First-principles data

crystal  symmetry  case  experiment  method  remark  calculated energy gap [eV]
WRuGe2 (110)  Fm-3m  4.3-Å-thick slab  -  GGA-PBEsol  -  0.00
Rh4Ni5 (100)  I4/mmm  7.7-Å-thick slab  -  GGA-PBEsol  -  0.00
Sr3Ca3Zn4Ga2  P3m1  -  -  r²SCAN  -  0.00
HfAgCuIn  F-43m  -  -  r²SCAN  -  0.00
D022 niobium trialuminide (100)  -  9.6-Å-thick slab  bulk NbAl3 (phase not stated): band gap 0 eV (metallic, no gap)  GGA-PBEsol  -  0.00
ZrTiTa2Sn2Te12  P1  -  -  HISS  -  0.00
A15 V3Sn  -  -  band gap 0 eV (A15, a metal, no gap)  PBEsol+DMFT  -  0.00
Co2AgSn4  C2/m  -  -  r²SCAN  -  0.00
ZrTaSi  -  (001)-oriented slab, film thickness ~7 Å, plane indexed on the ordered lattice, Nb replacing the outermost Zr atoms  -  HSE  -  0.00
La2NiCuGe2  P-6m2  -  -  HSE  -  0.00
Ag4Zn5  I4/mmm  -  -  HSE  -  0.00
Zr5C4N (010)  Immm  4.6-Å-thick slab  -  HSE  -  0.00
CaCu2AsSb  P3m1  -  -  SCAN  -  0.00
HgZn4Se2Te3 (11-20)  R3m  6.3-Å-thick slab  -  HISS  -  2.61
ZnCdGe2P2As2  C2  -  -  r²SCANh  -  1.35
γ-Ge3N4  Fd-3m  -  -  GLLB-SC  -  3.52
BeCd2SeTe2 (010)  Imm2  8.5-Å-thick slab  -  TASK  -  2.44
Sn4Cd2Te3S3  Amm2  -  -  LDA  -  0.00
barium fluosilicate (BaSiF6)  R-3m  (11-20) facet, 10.8-Å-thick slab  -  GGA-PBEsol  -  7.24
ZnPbF6 (10-10)  R-3  4.6-Å-thick slab  -  sX-LDA  -  1.76
Sc5Cu4Al (110)  P4/mmm  9.1-Å-thick slab  -  HSE  -  0.00
BaRu2Ge2  Fddd  (100) surface, 9.5 Å film  -  HSE  -  0.00
TiZrSeTe3  P1  -  -  HSE06+D3(BJ)  -  0.00
Sc2InS  -  (11-20)-oriented slab, film thickness ~9 Å, plane indexed on the ordered lattice, Te replacing the outermost S atoms  -  LDA  -  0.00
La2ScZn  P4mm  -  -  N12-SX  -  0.00
Ti4W  P2_1/m  -  -  GGA-PBEsol  -  0.00
YbAl2Ge2 (0001)  P-3m1  13.5-Å-thick slab  -  HSE  -  0.00
Pb5SSe2Te2  Immm  -  -  r²SCAN+SOC  doubtful: the gap is so narrow that the bands may be crossed or inverted  0.03
fluorite-type nickel disilicide (311)  -  14.6-Å-thick slab  -  HSE  -  0.00
Sc3AgAl3Ge2  P-62m  -  -  r²SCAN+D3(BJ)  -  0.00
BaAg2SiSe2Te2 (100)  C2  14.7-Å-thick slab  -  HSE  doubtful: the cells may differ in a second way, such as a distortion that only some of them made, so their differences needn't come from the stated change  1.94
Lu12AsPS8  Amm2  -  -  HSE  -  0.00